Simulation summary

BaCd4La (space group No. 216); LAK; density of electronic states g(E) within roughly 0.2 eV on either side of the Fermi level 0.697 states/eV per atom